Computed values

Crystal	System	Functional	Remark	Result
gas-phase abstraction reaction of H atoms with TaBr5 to give TaBr4 and HBr	-	PW6B95-D3(BJ)//ωB97X-D3(BJ)	the same calculation in ωB97M-V missed its lab check on activation energies; strong spin-orbit coupling is left out	activation enthalpy ΔH‡ at 298 K for the doublet pathway from isolated reactants 0.9 kJ mol⁻¹
gaseous HNiPr2	name: diisopropylamine	binary-encounter-Bethe (BEB) theory on Hartree-Fock orbitals with an ωB97M-V threshold	not checked against measurements	total ionization cross section at an incident electron energy of 70 eV 18.4 Å²; total ionization cross section at an incident electron energy of 100 eV 18.0 Å²; total ionization cross section at an incident electron energy of 200 eV 14.3 Å²; total ionization cross section at an incident electron energy of 500 eV 8.40 Å²; total ionization cross section at an incident electron energy of 1000 eV 5.09 Å²
an O vacancy near the interface of La-doped HfO2/SiO2 on Si(001)	1.8 Å into the amorphous HfO2 from interface 2, the first interface of SiO2 with HfO2, total charge +1, reaction: H in the O vacancy → the vacancy + H on a nearby anion	r2SCAN + harmonic transition-state theory	one path at one site in one model; only H's modes are counted; no tunnelling; not checked against measurements	H/D KIE for the forward step at 125 °C 1.0; H/D KIE for the forward step at 400 °C 1.2
adlayer of IrCp on Al/Ir-terminated IrAl(110)	1.02 nm² cell	rev-vdW-DF2	-	surface work function at 3.9 adsorbates/nm² 3.59 eV; Δq_Bader per adsorbate (mean, negative for electron gain) at 3.9 nm⁻² -0.58 e